First-principles data

Crystal	Symmetry	Case	Theory	Mean nearest-neighbor separation [Å]	Distance between the top and bottom atomic planes of the slab [Å]	Closest atom–atom distance [Å]
SiGeO4	P-421m	(100) surface, 4.4 Å film	PBE	1.681	3.815	1.632
Cs2PdC2	P-3m1	(11-20) facet, d_slab = 5.8 Å	PBE	2.162	3.716	1.272